[r2SCAN] Pb2NiNpO8 in Cmmm, #65, 237Np Mössbauer spectrum: Np IS vs. NpAl2 = -60 mm/s
[r2SCAN+rVV10] Fr2Pd3NpS6 in Fmmm, #69, 237Np Mössbauer spectrum: Np IS vs. NpAl2 = -5 mm/s
[r2SCAN] U3Np2P2 in C2/m, 237Np Mössbauer spectrum: Np IS vs. NpAl2 = 7 mm/s
[r2SCAN+rVV10] Rb3LiNp2Se6 in C2/m, #12, 237Np Mössbauer spectrum: Np IS vs. NpAl2 = 1 mm/s
[r2SCAN+rVV10] Rb3TlNp2Se6 in C2/m, #12, 237Np Mössbauer spectrum: Np IS vs. NpAl2 = 1 mm/s
[r2SCAN] KNp(AsO4)2 in C2/m, #12, 237Np Mössbauer spectrum: Np IS vs. NpAl2 = -36 mm/s
[r2SCAN+rVV10] Cs3La2NpTe6 in C2/m, #12, 237Np Mössbauer spectrum: Np IS vs. NpAl2 = 26 mm/s
[r2SCAN+rVV10] Be2NpI8 in C2/m, #12, 237Np Mössbauer spectrum: Np IS vs. NpAl2 = 3 mm/s